crystal & space group & system & method & remark & result \\
\hline
tungsten trifluoride (WF$_3$) & C2/m & - & HISS & - & computed VBM–CBM gap 1.28 eV \\
Sr4BaS5 & I4/mmm & - & AM05 & - & computed VBM–CBM gap 2.24 eV \\
HfTiZn & P4/nmm & - & hybrid DFT (HSE06) & - & single-crystal elastic constant C33 159.5 GPa; single-crystal elastic constant C44 118.8 GPa; VRH Poisson's ratio 0.254; isotropic aggregate V$_P$ 4.777 km s⁻¹; v$_t$ (polycrystal) 2.745 km s⁻¹; Debye temperature from elastic constants 345.9 K \\
Mg2 O6 Sr1 W1 & C2/m & with the lattice vectors of Cd$_2$SrWO$_6$ & hybrid DFT (HSE06) & - & computed VBM–CBM gap 3.68 eV \\
Mg1 S1 Se1 Zn1 & R3m & biaxial ε$_∥$ = +1.5%, (10-10) plane & DFT (PBEsol) & without LO-TO splitting & top zone-centre optical mode 371 cm^-1 \\
WAs2 & C2/m & +1% biaxial strain in the (001) plane, other dimensions held & SCAN & - & density of electronic states g(E) within roughly 0.2 eV on either side of the Fermi level 0.366 states/eV per atom \\
Br2 Ca1 Hg1 & R-3m & - & r²SCAN+rVV10+SOC & - & computed minimum direct energy gap 3.583 eV \\
Ge4 Rh4 Sc1 Ti1 & Cmmm & - & hybrid DFT (HSE06) & - & density of electronic states g(E) within roughly 0.4 eV on either side of the Fermi level 0.388 states/eV per atom \\